Compound; Space group; System; Method; ΔE_sub [eV]
As₃Cd₄Na; R3̄m; point defect Hg_Cd (3-fold site), 1 in 16; r2SCAN meta-GGA; 0.4